Computed values

According to r2SCAN, rhombohedral AgYO2 [R-3m] has a V/N of 16.5 Å3/atom. At the r2SCAN level, tetragonal Al2CuRuMn [I4mm] shows a V/N of 13.5 Å3/atom. At the r2SCAN+U level, monoclinic Sc2NiO5 [C2/m] shows a V/N of 10.6 Å3/atom. At the r2SCAN+rVV10 level, ScMnInBi3 [P3m1] shows a V/N of 27.1 Å3/atom. According to r2SCAN+U, rhombohedral Mo5Cr2LuO12 [R3] has a V/N of 11.6 Å3/atom. According to r2SCAN+U, monoclinic Fe2FrCl7 [P2/c] has a V/N of 27.9 Å3/atom. At the r2SCAN level, tetragonal Cr2La3N6 [I4/mmm] shows a V/N of 13.5 Å3/atom. According to r2SCAN+rVV10, AgBi2GaO5 [P21] has a V/N of 14.9 Å3/atom. At the r2SCAN level, hexagonal Mn5Mo3Hf4 [P-6m2] shows a V/N of 16.8 Å3/atom. According to r2SCAN, tetragonal AlCo4U4Ge [P-4] has a V/N of 17.5 Å3/atom. At the r2SCAN level, orthorhombic Nb5Mg3Ca [Pmma] shows a V/N of 21.5 Å3/atom. At the r2SCAN level, rhombohedral MnLiP [R-3m] shows a V/N of 16.3 Å3/atom.